Simulation summary

| Compound | Space group | System | Theory | Remark | Result |
|---|---|---|---|---|---|
| abstraction reaction Zn(CH$_{3}$)$_{2}$ + NH$_{2}$ → Zn(CH$_{2}$)(CH$_{3}$) + NH$_{3}$ in the gas phase | - | - | PW6B95-D3(BJ)//ωB97X-D3(BJ) | the same calculation in ωB97M-V missed its lab check on activation energies | activation enthalpy at 298 K (from separated reactants, doublet path) 22.9 kJ/mol |
| otherwise H-saturated Si(110) surface | - | band of the Si-H stretch of SiH bonded to three Si (mixed with the As-H stretch of AsH2 bonded to Si; 3 modes per cell) at the reacting site after the step AsH3(g) → AsH2* + H* (at two bonded surface atoms (bare Si and bare Si)), cell area 1.3 nm² | PBEsol | the product may have lower forms | harmonic wavenumber (intensity-weighted mean) 2085 cm-1 |
| amorphous mixed oxide of indium, gallium and zinc in the atomic proportions 3:1:1 | - | H atom (neighbours Zn at 1.62 Å (which has 3 O), In at 2.00 Å (5 O); nearest O at 2.52 and 2.53 Å) at an O vacancy with one H 3.9 Å away (charge -1; as H on metal; the missing O was bonded to 2 In and 1 Zn; the metals nearest to the vacant site are Ga at 1.1 Å, Zn at 1.8 Å, Zn at 2.0 Å, In at 3.3 Å and Zn at 3.4 Å) | LAK on r2SCAN geometries | such values missed their lab check, which had only other elements; a learned potential made the glass; it may ionize in a larger cell; metals trap two of the electrons, and in HSE06 such forms are almost never as stable as charge +1 | quadrupole coupling C_Q of ²H 0.057 MHz; field-gradient asymmetry η 0.40 |
| gaseous IrI4 | - | name: iridium tetraiodide | binary-encounter-Bethe (BEB) theory on G0W0 levels//ωB97X-D3(BJ) | not checked against measurements | total electron-impact ionization cross section at 70 eV 28.5 Å²; total electron-impact ionization cross section at 100 eV 26.2 Å²; total electron-impact ionization cross section at 200 eV 19.3 Å²; total electron-impact ionization cross section at 500 eV 10.7 Å²; total electron-impact ionization cross section at 1000 eV 6.35 Å² |
| monoclinic HfO$_{2}$ | P2$_{1}$/c | pair made of silicon replacing hafnium and lutetium replacing hafnium, charge 0, spin 1/2, about C1 symmetry, nucleus: Hf with 7 O at 2.05 to 2.23 Å, 2.16 Å from the atom with the most spin | HSE06 | a lower, rearranged state exists | net spin on the atom (in its Voronoi cell) -0.005 electrons; net d spin on the atom (in its PAW sphere) -0.004 electrons |
| Al-on-Si substitutional center near the interface of SiO$_{2}$ with the polar basal planes of 4H-SiC | - | depth 3.2 Å in 4H-SiC from interface 1, Si-face (0001) 4H-SiC/SiO$_{2}$, 4-fold C-coordinated site | HSE06 | one site in one model; a charge may be bound only by the small cell | net spin moment (charge state 0) 1 μB; length of the Al atom's shortest bond, to C (charge state 0) 1.976 Å; intrinsic atomic orbital (IAO) charge of the Al atom (charge state 0) 0.79 e; largest Hirshfeld spin of one atom, on C (charge state 0) 0.14 μB |
| Cl diffusion along the Σ7 (321)[-111] symmetric tilt grain boundary in bcc Mo | - | - | PBEsol | the same calculation in r2SCAN missed its lab check | activation energy including any defect formation (along [-111]) 0.63 eV; activation energy including any defect formation (along [1-45]) 3.12 eV; activation energy in the easiest direction minus the bulk's -2.54 eV; activation energy in the easiest direction minus the bulk's, plus the segregation energy -4.49 eV |
| clean α-Al$_{2}$O$_{3}$(0001) slab | - | surface Al atom (bonded to 3 O, and to Cl of the adsorbate; 0.4 Å above the adsorbate-free surface's top heavy atom; one of 3 alike) beside intact adsorbed GaCl3, 0.73 nm⁻² coverage | r2SCAN on r2SCAN+rVV10 geometries | - | Bader charge of Al (ground state) 2.46 e; Bader charge of Al (with the core hole, counting its charge) 2.88 e |
| HfZrO4 | Pc | Y on Zr's site next to interstitial H, polar orthorhombic phase, Hf and Zr in alternate (001) planes, charge +1, spin 1/2, about C1 symmetry, nucleus: Hf with 7 O at 2.05 to 2.22 Å, 2.15 Å from the atom with the most spin | DD-PBE0 on HSE06 geometries | a lower, rearranged state exists | net spin on the atom (in its Voronoi cell) -0.018 electrons |
| Ti$_{3}$SiC$_{2}$ | P6$_{3}$/mmc | palladium replacing carbon | r2SCAN | - | Bader charge of Pd -1.17 e; magnetic moment of Pd 0 μB; relaxation volume 16.4 Å³; shortest Pd-Ti distance 2.26 Å; shortest Pd-Si distance 2.93 Å |
| protonolysis reaction RhCl₃ + (CH₃)₃CNH₂ → Rh((CH₃)₃CNH)Cl₂ + HCl in the gas phase | - | - | transition-state theory with Eckart tunneling on ωB97M-V//ωB97X-D3(BJ) | this method missed its lab check on rates; a ground state's spin is unsure; needs a change of spin, so may be far slower; overstated, as the saddle lies below the reactants; the pair may be trapped as a complex | log10 of the rate constant in cm³ molecule⁻¹ s⁻¹ (100 °C, singlet path, high-pressure limit) -11.5; log10 of the rate constant in cm³ molecule⁻¹ s⁻¹ (200 °C, singlet path, high-pressure limit) -12.3; log10 of the rate constant in cm³ molecule⁻¹ s⁻¹ (300 °C, singlet path, high-pressure limit) -12.8; log10 of the rate constant in cm³ molecule⁻¹ s⁻¹ (400 °C, singlet path, high-pressure limit) -13.1 |
| amorphous Al2O3 on amorphous SiO2 | - | Al atom (bonded to 1 H at 1.69 Å and 4 O at 1.82 to 1.92 Å; bonded to the added H; 0.3 Å into the amorphous Al2O3 from the interface) at an O vacancy with added 2 H (charge +2; 1.8 Å into the amorphous Al2O3 from the interface) in a stack | PBEsol ΔSCF on HSE06 geometries | atoms' shifts narrowly missed their lab check; one small model of the interface; includes a wider rearrangement of the stack; the frozen core made Al's shifts 12% off in test molecules | core-level Al 2p binding-energy shift (relative to the mean line inside the amorphous Al2O3 without the defect) 1.50 eV; initial-state part of the Al 2p shift (relative to the mean line inside the amorphous Al2O3 without the defect) 1.64 eV; final-state (screening) part of the Al 2p shift (relative to the mean line inside the amorphous Al2O3 without the defect) -0.14 eV |